Au2Sn3Pb [P4_2/mcm] by DFT (PBEsol) => formation energy -0.11 eV per atom
In2SnSe [Amm2] by r2SCAN meta-GGA => energy relative to the I-42d order 56.98 meV/atom
Ti5CuNi2 [I4/mmm] by BEEF-vdW => density of states within about 0.4 eV of the Fermi level 1.546 states/eV per atom
Al3S4 [C2/m] by DFT (PBEsol) => density of states within about 0.2 eV of the Fermi level 0.178 states/eV per atom
Zr5Sn2C3 [R-3m] by r2SCAN meta-GGA => volume 17.1 Å³ per atom
strontium hafnium oxide [I4/mcm], in the SrTiO3 lattice by PBE0 => computed band gap 6.91 eV [expt.: unstrained SrHfO3 (cubic perovskite, Pm-3m): band gap 6.1 eV]
Ta2MoGa2 [P4/mbm] by r2SCAN meta-GGA => density of states within about 0.2 eV of the Fermi level 0.270 states/eV per atom
NiWP2 [P6_3/mmc] by DFT-LDA => density of states within about 0.2 eV of the Fermi level 0.249 states/eV per atom
Mg6TiSe8 [Fm-3m] by r2SCAN+rVV10 => computed band gap 1.02 eV
LaSc3As4S4 [Pm] by r2SCAN meta-GGA => formation energy -1.53 eV per atom
L12 VRh3, under biaxial strain of -0.8% in the (001) plane by vdW-DF-C09 (remark: doubtful: the average over energy may be far from the value at the Fermi level itself, and can even change the other way) => density of states within about 0.2 eV of the Fermi level 0.587 states/eV per atom
Ge6Se5Te [C2/m] by MACE-MPA-0 (machine-learned potential) => bulk modulus 33 GPa
BClBrI [P2_1/m] by r2SCAN+D3(BJ) (remark: doubtful) => hole mass (harmonic mean over directions) 2.634 m_e
UNi2Ge2 [I4/mmm], under biaxial strain of +1% in the (100) plane by PET-OMat-S (machine-learned potential) => energy relative to the unstrained cell 1.624 meV/atom, mean in-plane stress, positive in tension 1.609 GPa
CoAg3 [Pm-3m] by AM05 => volume 15.2 Å³ per atom
ordered BeS0.5Se0.5 [I-42d] by PBEsol+D3(BJ) => computed smallest direct gap 2.542 eV
Lu2MnIr4As3 [P-4m2] by HSE06 hybrid DFT (remark: not the ground state; doubtful: it includes the strain energy of another functional's geometry) => formation energy -0.78 eV per atom
Ir2AgRu4 [Imm2] by vdW-DF3-opt2 => density of states within about 0.2 eV of the Fermi level 1.005 states/eV per atom
TiV2C2 [Immm] by WC => volume 10.9 Å³ per atom
Hg2PbSiP4 [I-4] by DFT (PBEsol) (remark: without LO-TO splitting) => highest zone-center phonon frequency 438 cm⁻¹
AlB2-type chromium diboride [P6/mmm] by BEEF-vdW => net magnetic moment 0.43 μB per atom
ordered Ga0.5Al0.5N [Cm] by DFT-LDA => mean electron effective mass 0.25 electron masses
SrMgZnF6 [P312], under biaxial strain of +0.5% in the (0001) plane by DSH => computed smallest direct gap 11.93 eV
Co4PtAl5 [P4/mmm] by DFT (PBEsol) => computed band gap 0.00 eV
Sr2Bi2O2Se3 [C2/m], at 2 GPa by HSE06 hybrid DFT => lattice constant a 13.35 Å, lattice constant b 4.051 Å, lattice constant c 9.422 Å, density 6.703 g/cm³, mean distance to the nearest neighbour 2.431 Å, shortest distance from Sr to its first shell of neighbours 2.453 Å
KSrCO3F [P-6m2] by DFT (PBEsol) => static dielectric constant 13.2
WTaPd4 [P4/mmm] by PET-OMat-S (machine-learned potential) (remark: without LO-TO splitting) => highest zone-center phonon frequency 202 cm⁻¹
PbZnSeTe [P3m1] by PET-OMAD-S (machine-learned potential) => elastic constant C11 57.31 GPa, elastic constant C12 21.91 GPa, elastic constant C13 14.04 GPa, elastic constant C33 43.30 GPa, elastic constant C44 -12.14 GPa
Mn2Fe3Ni3 [R-3m] by r2SCAN meta-GGA => density of states within about 0.2 eV of the Fermi level 0.753 states/eV per atom, spin polarisation near the Fermi level -58.91 %, largest spin moment on one atom 3.521 μB
K2CeF6 [P-62m] by HSE06 hybrid DFT => computed smallest direct gap 4.465 eV
MoZrN2 [P-6m2] by r2SCAN meta-GGA => formation energy -1.00 eV per atom
Ca5Ga4Pb [P4/mmm] by DFT (PBEsol) => formation energy -0.47 eV per atom